Computed values

Q: What does harmonic transition-state theory on optB88-vdW//rev-vdW-DF2 give for *N(CH3)2 → *CH3NCH2 + *H on the Al/Ni-terminated NiAl(110) facet (remark: the same calculation in rev-vdW-DF2 missed its lab check on barriers)?
A: The log10 of the forward rate constant in s⁻¹ at 200 °C is 4.0, the log10 of the forward rate constant in s⁻¹ at 300 °C is 5.5, the log10 of the forward rate constant in s⁻¹ at 400 °C is 6.6 and the log10 of the reverse rate constant in s⁻¹ at 300 °C, per site at unit coverages is 7.2.

Task: estimate the hybrid DFT (HSE06) result for the O_{C}–V_{C} complex in diamond (carbon) (charge 0, spin 1, about C3v symmetry, nucleus: O with 3 C at 1.53 Å, part of the defect, 2.73 Å from the atom with the most spin).
Answer: ¹⁷O principal hyperfine coupling constant (smallest in magnitude) 15.8 MHz, intermediate-magnitude principal value of the ¹⁷O hyperfine tensor 16.9 MHz, principal component of A(¹⁷O) with the largest absolute value 16.9 MHz and A_iso^core(¹⁷O) 0.70 MHz

Q: What does optB88-vdW//rev-vdW-DF2 give for the reaction HF* → F* + H* on Ni/Si-terminated NiSi(010) (axes b < a < c) (remark: the same calculation in rev-vdW-DF2 missed its lab check; the saddle is mainly another motion than the bond's breaking)?
A: The activation energy from the adsorbed reactant is 0.08 eV and the E_a,app (from the gas-phase reactant) is -0.15 eV.

Q: What does hybrid DFT (HSE06) give for the N_{i} defect in InGaZnO4 (indium gallium zinc oxide) in P2/m (Ga and Zn ordered in rows, charge +1, spin 1, about Cs symmetry, nucleus: O with 1 Ga at 1.93 Å and 3 In at 2.19 to 2.23 Å, 2.66 Å from the atom with the most spin) (remark: this charge is never the stable one)?
A: The a_iso(¹⁷O) is -5.92 MHz, the electron–nuclear dipolar coupling constant T for ¹⁷O (A∥ = A_iso + 2T) is 1.67 MHz, the ¹⁷O nuclear quadrupole coupling e²Qq/h is 1.07 MHz, the η_Q is 0.35, the atomic spin population (Voronoi partitioning) is 0.035 electrons and the s-orbital spin population in the atom's PAW sphere is 0.002 electrons.

Q: What does hybrid DFT (HSE06) give for a-In-Ga-Zn-O with an In:Ga:Zn atomic ratio of 1:1:2 (remark: a learned potential made the glass; this method's gaps are too narrow, to judge by measurements; larger cells give narrower gaps)?
A: The calculated band gap counting localized tail states as band states is 2.49 eV.

Task: estimate the DFT (PBEsol) result for wurtzite AlN with La on 16.7% of the cation sites ((0001) film at +1% biaxial strain, one quasi-random Al40La8N48 cell, uniform polarization reversal through the layered hexagonal structure) (remark: the same calculation in r2SCAN+rVV10 missed its lab check; real films switch at far lower fields).
Answer: ideal coercive field from the steepest point of the switching energy profile, forward 32.7 MV/cm and E_c (intrinsic, max. path slope, backward) 31.0 MV/cm

Task: estimate the rev-vdW-DF2 result for NH2NH adsorbed on Mo(110) precovered with 1.7 (CH3)3CN per nm² (1.75 nm² cell) (remark: this method missed its lab check on clean surfaces; the clean surface's cell may differ in width).
Answer: adsorption energy penalty vs. the clean surface (positive = weaker binding) 0.05 eV

Task: estimate the hybrid DFT (HSE06) result for the As_{Hf} defect in monoclinic hafnium(IV) oxide (charge -2, spin 1/2, about C1 symmetry, nucleus: As with 2 O at 1.85 to 1.86 Å, part of the defect and with the most spin) (remark: this charge is never the stable one).
Answer: ⁷⁵As nuclear quadrupole coupling constant -274 MHz, η_Q 0.30, atomic spin population (Voronoi partitioning) 0.618 electrons, s-orbital spin population in the atom's PAW sphere 0.002 electrons, l = 1 component of the spin population in the atom's PAW sphere 0.383 electrons and d-orbital spin population in the atom's PAW sphere 0.008 electrons

Task: estimate the PBEsol on HSE06 geometries result for a vacancy of Hf next to a vacancy of O in HfZrO4 in Pc (polar orthorhombic phase, Hf and Zr in alternate (001) planes, charge -3, spin 1/2, on the O site with 2 Hf and 1 Zr at a mean 2.11 Å, about C1 symmetry, nucleus: O with 2 Hf at 2.11 to 2.24 Å and 2 Zr at 2.13 to 2.28 Å, 2.28 Å from the atom with the most spin).
Answer: a_iso(¹⁷O) -15.6 MHz, electron–nuclear dipolar coupling constant T for ¹⁷O (A∥ = A_iso + 2T) -1.51 MHz, ¹⁷O nuclear quadrupole coupling e²Qq/h -1.26 MHz and atomic spin population (Voronoi partitioning) 0.015 electrons

Task: estimate the TASK result for an O dangling bond (backed by one Al) near the interface of amorphous Al2O3 on monolayer WSe2 (1.2 Å into the amorphous Al2O3 from interface 2) (remark: one site in one model; one charge is only metastable; not converged with the cell's size; the same calculation in HSE06 missed its lab check).
Answer: thermodynamic charge transition level ε(+1/0) relative to the valence band maximum of monolayer WSe2 -1.62 eV

Task: estimate the hybrid DFT (HSE06) result for the O_{N} defect in Si2N2O (disilicon dinitride oxide) in Cmc2_1 (defect charge -2, electron spin 1/2, point symmetry ~C1) (remark: this charge is never the stable one).
Answer: summed spin population Σρ(N) 0.18 electrons, summed spin population Σρ(O) 0.13 electrons and summed spin population Σρ(Si) 0.69 electrons

Task: estimate the PBEsol ΔSCF on r2SCAN+rVV10 geometries result for a Cl atom (in Cl3Hf; bonded to Hf) of the adsorbed product of the step HfCl4 → HfCl3* + Cl* on adsorbate-free Ru (0001) facet (0.99 nm⁻² coverage) (remark: not checked against measurements; the product may have lower forms).
Answer: Cl 2p3/2 core-level shift (CLS) from Cl bound to Hf in gas-phase HfCl4 after conversion to the vacuum scale by adding the adsorbate-free surface's work function -2.26 eV

Task: estimate the PBEsol on HSE06 geometries result for Fe on Si's site in diamond cubic Si in Fd-3m (charge +1, spin 3/2, about Cs symmetry, nucleus: Si with 4 Si at 2.32 to 2.36 Å, 3.95 Å from the atom with the most spin, mean of 2 alike) (remark: not fully relaxed; another electronic state than HSE06's; may be spin-contaminated; not a gapped ground state in this method; sensitive to the k-mesh; the isotropic part lacks core polarization).
Answer: isotropic HFCC of ²⁹Si -5.71 MHz and ²⁹Si anisotropic HFCC A_aniso (A∥ = A_iso + 2A_aniso) -1.54 MHz

Q: What does HSE06-D3(BJ)//r2SCAN+rVV10 give for the reaction O-H* + SiH3(NiPr2) → O-SiH2(NiPr2)* + H2 (first ligand exchange) on non-crystalline SiO2 bearing 4.1 surface OH groups per nm² (1.45 nm² supercell) (remark: not checked against measurements; includes a rearrangement after desorption; one patch of a glass that a learned potential made)?
A: The desorption energy E_des of the gaseous product is -0.22 eV.

Q: What does RPBE give for B substituting Si at the coincidence heterointerface of B20-structure CoSi(001) with O-terminated α-quartz SiO2(0001) (1 solute per 1.54 nm², 8:7 surface unit cell match, twist angle 0°, SiO2 strain 2.9% and 1.8%) (remark: not checked against measurements; an idealized interface, with no sites tried inside the SiO2; the partner has distorted; the host has moments that may be an artifact; the interface was relaxed in a higher electronic state)?
A: The lowest segregation energy, referenced to a substitutional site in bulk CoSi (negative values favour segregation) is -1.01 eV.

Task: estimate the DFT (r2SCAN) result for Ca and Si co-doped wurtzite Al0.67Sc0.33N (4.17% and 4.17% of cation sites, respectively) (no applied stress, one quasirandom Al28Sc16Si2Ca2N48 supercell, lowest-energy route found for polarity inversion of 48 f.u., path unconstrained) (remark: not checked against measurements).
Answer: polarization switching barrier 54.7 meV per formula unit